First-principles data

Within PET-MAD-S 1.6 (machine-learned potential), ZnK₂F₂Cl₂ [I4/mmm] is found to have a minimum optical phonon frequency ω_min at the Γ point (imaginary modes negative) of -54.97 cm-1.